Crystal & Space group & Case & Functional & Cell volume per atom [A^3/atom] \\
\hline
trigonal NiMn2P3O9F3 & P-3m1 & - & r2SCAN+rVV10 & 11.7 \\
ZrOsP & P-62m & no spin & PBE & 15.5 \\